Simulation summary

[r2SCAN+rVV10] NbSeO4 (P1): volume = 15.1 A^3/atom
[r2SCAN+U] VSb2O6 (P-31m): maximum local moment m_max = 2.33 μ_B, Js = 0.00 T, energy advantage of parallel spin alignment over the best alternative arrangement = -5 meV per magnetic atom